Q: What does optB86b-vdW give for a sheet of SnSTe?
A: The formation energy is -0.16 eV per atom.

Q: What does DFT (LDA) give for NiCoSi2 (space group Pmm2) (remark: doubtful: it includes the strain energy of another functional's geometry)?
A: The formation energy is -0.56 eV per atom.

Task: estimate the DFT-PBEsol result for Ca3La3Pb2 (space group R-3m) (1 + 1 superlattice).
Answer: formation energy -0.38 eV per atom

Task: estimate the DFT-PBE result for Co2Mn2SbAs (space group P-4m2) (superlattice with 2/2 periodicity).
Answer: formation energy -0.11 eV per atom